First-principles data

Task: estimate the r2SCAN meta-GGA result for Al2SiTe (space group I-42d).
Answer: magnetization M 0.00 μB/atom

Q: What does AFQMC on the volume (with the RPA's size correction) give for BaP3 (space group C2/m)?
A: The bulk modulus K calculated with AFQMC is 46.2 GPa, the V<sub>0</sub> (AFQMC) is 24.39 Å^3/atom and the relative change in cell volume on going from DFT to auxiliary-field QMC is -0.8 %.